Simulation summary

perturbation theory (r2SCAN) run on Li₄BaSe₃ [R3̄m], temperature: 300, bands: hse06, carriers: holes, doping: 19 finished: high-frequency dielectric constant used as input to AMSET = 4.4
DFT-PBEsol run on Zr₂CdC [R3̄m] finished: compression modulus = 116 GPa